{"compound": "tetragonal CsO₂", "space_group": "I4/mmm", "system": "+2% equibiaxial strain in (001), other strain components zero", "method": "SevenNet-l3i5 (machine-learned potential)", "energy relative to the unstrained cell [meV/atom]": 2.521, "mean in-plane stress, positive in tension [GPa]": 0.772}
{"compound": "marcasite-type As₂Ru", "system": "+1.5% strain along the [010] axis, no transverse cell relaxation", "method": "SevenNet-l3i5 (machine-learned potential)", "energy relative to the unstrained cell [meV/atom]": 3.416, "uniaxial stress, positive in tension [GPa]": 4.221}